Within hybrid DFT (HSE06), an O-vacancy defect with SH added, near the a-HfO2/a-In2O3 heterointerface (0.6 Å into the amorphous In2O3 from interface 1) (remark: one site in one model; shallow levels aren't counted; the passivant doesn't stay bonded at the defect; includes a wider rearrangement of the stack) is found to have an equilibrium charge state for EF = E_VBM of a-In2O3 of 3 e and a q at EF = E_CBM of amorphous In2O3 of 1 e.